{"formula": "beryllium-doped GaP with a dopant concentration of 10^17.7 cm⁻³, annealed at 550 °C after growth at 850 °C, an anion share of 0.25 and a hydrogen partial pressure of 10^−1 bar", "xc": "VASP (PBEsol with hybrid band edges)", "log10 of the holes per cm³": 17.64, "acceptor level [eV]": 0.0392, "log10 of the compensating charge per cm³": 13.37, "supersaturation [eV]": -0.683}
{"formula": "Ga-doped Si (10^19.43 cm⁻³) grown at 1100 °C", "xc": "Our DFT code (r²SCAN)", "log10 of the holes per cm³": 19.43, "log10 of the solubility per cm³": 20.39, "supersaturation [eV]": -0.422}
{"formula": "Ga-doped Ge (10^20.22 cm⁻³) grown at 900 °C", "xc": "Our DFT code (r²SCAN)", "log10 of the holes per cm³": 20.22, "supersaturation [eV]": -0.604}
{"formula": "GaAs doped to 10^19.12 cm⁻³ with zinc and grown at 1000 °C with the anion chemical potential a fraction 0.42 of the way from the anion-poor to the anion-rich limit", "xc": "Our DFT code (r²SCAN)", "log10 of the holes per cm³": 19.12, "log10 of the compensating charge per cm³": 13.26, "log10 of the solubility per cm³": 20.72, "supersaturation [eV]": -0.917}
{"formula": "ZnTe doped to 10^20 cm⁻³ with sodium and grown at 1000 °C with the anion chemical potential a fraction 0.98 of the way from the anion-poor to the anion-rich limit", "xc": "VASP (PBEsol with hybrid band edges)", "log10 of the holes per cm³": 18.23, "acceptor level [eV]": 0.0447, "log10 of the solubility per cm³": 19.06, "supersaturation [eV]": 0.156}
{"formula": "SnSe, doped with 10^20.3 cm⁻³ Ag, grown at 600 °C with anion share 1", "xc": "Our DFT code (r²SCAN)", "log10 of the holes per cm³": 20.39, "acceptor level [eV]": 0.000865, "log10 of the compensating charge per cm³": 16.54, "log10 of the solubility per cm³": 19.98, "supersaturation [eV]": 0.0866}
{"formula": "GaSb with 40% AlSb, doped with 10^18.6 cm⁻³ Ge, grown at 450 °C with anion share 0 and 10^−3 bar of hydrogen, annealed at 350 °C", "xc": "VASP (PBEsol with hybrid band edges)", "log10 of the holes per cm³": 18.60, "acceptor level [eV]": 0.0187, "log10 of the compensating charge per cm³": 15.58, "supersaturation [eV]": -0.285}
{"formula": "InAs–GaAs mixed crystal with 47% GaAs and Be impurities at a density of 10^19.3 cm⁻³ (growth conditions: 500 °C, anion share 1)", "xc": "Our DFT code (r²SCAN)", "log10 of the holes per cm³": 19.30, "log10 of the compensating charge per cm³": 15.55, "log10 of the solubility per cm³": 18.53, "supersaturation [eV]": 0.215}
{"formula": "niobium-doped WS₂ with a dopant concentration of 10^20.65 cm⁻³, annealed at 775 °C after growth at 1100 °C, an anion share of 0.8 and a hydrogen partial pressure of 10^−3 bar", "xc": "Our DFT code (r²SCAN)", "remark": "hydrogen from H2 or its compound with the anion, whichever gives it the lower chemical potential", "log10 of the holes per cm³": 20.65, "log10 of the solubility per cm³": 20.87, "supersaturation [eV]": -0.171}
{"formula": "CuAlO2, doped with 10^16 cm⁻³ Li, grown at 800 °C with anion share 1 and copper share 0", "xc": "Our DFT code (r²SCAN)", "log10 of the holes per cm³": 18.54, "log10 of the solubility per cm³": 18.79, "supersaturation [eV]": -0.595}
{"formula": "SnS doped to 10^18.75 cm⁻³ with thallium and grown at 300 °C with the anion chemical potential a fraction 1 of the way from the anion-poor to the anion-rich limit", "xc": "VASP (PBEsol)", "log10 of the holes per cm³": 19.05, "supersaturation [eV]": -0.389}
{"formula": "GaSe, doped with 10^18.1 cm⁻³ Cd, grown at 900 °C with anion share 1 and 10^−2 bar of hydrogen, annealed at 575 °C", "xc": "VASP (PBEsol with hybrid band edges)", "log10 of the holes per cm³": 16.64, "acceptor level [eV]": 0.177, "log10 of the solubility per cm³": 17.95, "supersaturation [eV]": 0.0650}
{"formula": "WS₂:C ([C] = 10^17 cm⁻³, growth temperature 900 °C, anion share 1)", "xc": "VASP (PBEsol)", "log10 of the holes per cm³": 10.49, "supersaturation [eV]": 1.07}
{"formula": "Al-doped 4H-SiC (10^20.4 cm⁻³) grown at 2100 °C with an anion share of 0.8", "xc": "HSE06 defect energies in mass action", "log10 of the holes per cm³": 19.54, "log10 of the solubility per cm³": 20.16, "supersaturation [eV]": 0.218}
{"formula": "sodium-doped SnS with a dopant concentration of 10^18.85 cm⁻³, annealed at 275 °C after growth at 300 °C, an anion share of 1 and a hydrogen partial pressure of 10^−2.5 bar", "xc": "VASP (PBEsol with hybrid band edges)", "remark": "hydrogen from H2 or its compound with the anion, whichever gives it the lower chemical potential", "log10 of the holes per cm³": 18.86, "log10 of the solubility per cm³": 19.70, "supersaturation [eV]": -0.212}
{"formula": "CuI, doped with 10^15 cm⁻³ Li, grown at 290 °C with anion share 1", "xc": "HSE (33% exact exchange) defect energies in mass action", "log10 of the holes per cm³": 20.71, "log10 of the compensating charge per cm³": 12.19, "log10 of the solubility per cm³": 20.61, "supersaturation [eV]": -0.627}
{"formula": "beryllium-doped BP with a dopant concentration of 10^19.2 cm⁻³, annealed at 925 °C after growth at 1100 °C, an anion share of 0.5 and a hydrogen partial pressure of 10^−2 bar", "xc": "VASP (PBEsol)", "log10 of the holes per cm³": 19.20, "acceptor level [eV]": 0.0710, "log10 of the solubility per cm³": 19.55, "supersaturation [eV]": -0.150}
{"formula": "GaAs doped to 10^18.5 cm⁻³ with beryllium and grown at 850 °C with the anion chemical potential a fraction 0.75 of the way from the anion-poor to the anion-rich limit", "xc": "Our DFT code (r²SCAN)", "log10 of the holes per cm³": 18.50, "acceptor level [eV]": 0.0202, "log10 of the solubility per cm³": 20.52, "supersaturation [eV]": -0.968}
{"formula": "GaAs doped to 10^18.3 cm⁻³ with magnesium and grown at 800 °C with the anion chemical potential a fraction 0.94 of the way from the anion-poor to the anion-rich limit", "xc": "VASP (PBEsol with hybrid band edges)", "log10 of the holes per cm³": 18.27, "acceptor level [eV]": 0.0203, "log10 of the compensating charge per cm³": 17.1, "log10 of the solubility per cm³": 18.87, "supersaturation [eV]": -0.244}
{"formula": "GaP–InP alloy (20% InP) doped with Mg to 10^17.6 cm⁻³, grown at 720 °C, anion share 1 and a hydrogen partial pressure of 10^−1 bar, with a post-growth anneal at 550 °C", "xc": "VASP (PBEsol)", "log10 of the holes per cm³": 17.54, "acceptor level [eV]": 0.0380, "supersaturation [eV]": 0.107}
{"formula": "WSe2, doped with 10^20.7 cm⁻³ Ta, grown at 1100 °C with anion share 0.45", "xc": "Our DFT code (r²SCAN)", "log10 of the holes per cm³": 20.70, "acceptor level [eV]": 0.0911, "log10 of the solubility per cm³": 21.02, "supersaturation [eV]": -0.223}
{"formula": "GaSb doped to 10^18.82 cm⁻³ with zinc and grown at 700 °C with the anion chemical potential a fraction 0.4 of the way from the anion-poor to the anion-rich limit", "xc": "VASP (PBEsol with hybrid band edges)", "log10 of the holes per cm³": 18.94, "log10 of the compensating charge per cm³": 15.75, "log10 of the solubility per cm³": 20.29, "supersaturation [eV]": -0.641}
{"formula": "CuI with 25% CuBr, doped with 10^15.1 cm⁻³ S, grown at 200 °C with anion share 0.68", "xc": "VASP (PBEsol with hybrid band edges)", "log10 of the holes per cm³": 18.17, "acceptor level [eV]": 0.396, "log10 of the compensating charge per cm³": 17.1, "log10 of the solubility per cm³": 17.11, "supersaturation [eV]": -0.115}
{"formula": "MoTe2, doped with 10^18 cm⁻³ As, grown at 650 °C with anion share 0.3", "xc": "VASP (PBEsol)", "log10 of the holes per cm³": 17.27, "acceptor level [eV]": 0.180, "supersaturation [eV]": -0.250}